HSE06-D3//r2SCAN+rVV10 gives HBr adsorbate on a clean amorphous InGaZnO4 substrate (coverage 0.86 per nm², reacted: split into Br (on Zn) and H (on O), 1 Br-H bond opened) (remark: not checked against measurements; one small patch, and a learned potential made the glass) a reactive adsorption energy from the gas (negative if exothermic) of -2.88 eV.
r2SCAN ΔSCF on r2SCAN+rVV10 geometries predicts that an O atom (in ClH2HfO2; bonded to H and Hf; one of 2 alike) of the adsorbed product of the step O-HfCl2(OH)* + H2O → O-HfCl(OH)2* + HCl (earlier: HfCl4 binds at O-H and loses Cl as HCl, then H2O replaces the grafted group's Cl with OH, releasing HCl) on α-cristobalite SiO2(101) with 4.9 single silanols per nm² (coverage 0.61 per nm²) (remark: not checked against measurements; the product may have lower forms) has a core-level O 1s binding-energy shift (relative to O bonded to 2 H in gaseous H2O) of -1.97 eV, an initial-state part of the O 1s shift (relative to O bonded to 2 H in gaseous H2O) of 0.48 eV and a final-state (screening) part of the O 1s shift (relative to O bonded to 2 H in gaseous H2O) of -2.45 eV.